At the rVV10 level, the (001) facet of TiTaSn (I4/mmm) (7.3 Å film) shows a work function of 4.28 eV.

According to TASK, sulfur at the tellurium position (S_{Te}) in a sheet of Zr3Se4Te2 (16.7% S) has an ionization energy of 5.43 eV.

At the DFT-r2SCAN level, a thin film exposing the (100) face of BiAlO3 (about 8 Å thick (on the ordered crystal's own axes)) shows an ionization energy of 5.76 eV.

At the DFT-r2SCAN level, Y2Sc4InN7 (C2/m) shows a lattice constant a of 14.31 Å, a lattice constant b of 3.291 Å and a lattice constant c of 8.015 Å.

According to DFT-HSE06, the (11-20) facet of RhTeS2 (R-3m) (5.3 Å film) has a work function of 5.13 eV.

At the DFT-PBEsol level, Ni7Li5 (Pmm2) shows a net magnetic moment of 0.17 μB/atom.

At the DFT-r2SCAN level, AgCuGa4 (P4/mmm) shows a volume of 17.5 Å³/atom.

According to vdW-DF-C09, the (100) surface of KAu3Sn3 (Pmmn) (9.3 Å film) (remark: doubtful: it includes the strain energy of another functional's geometry) has a surface energy of 0.80 J/m2.